At the r2SCAN level, tetragonal TiHfNiAu (P4mm) shows a resistivity from phonons at 300 K (in the basal plane) of 18.04 μΩ cm, a resistivity from phonons at 300 K (along c) of 28.83 μΩ cm, an electron-phonon coupling constant λ of 0.285 and an electrons' mean free path at 300 K of 6.696 nm.
At the PBEsol level, tetragonal Mg5Y (P4/mmm) shows a formation energy of 0.0 eV/atom.
According to HSE06, hexagonal LaPdP (P63/mmc) has a volume of 21 Å³/atom.
At the SevenNet-0 (machine-learned potential) level, B19 WIr ((010) in-plane biaxial strain of -1.5%) shows a lowest optical phonon at the zone centre (negative if imaginary) of 68.62 cm⁻¹.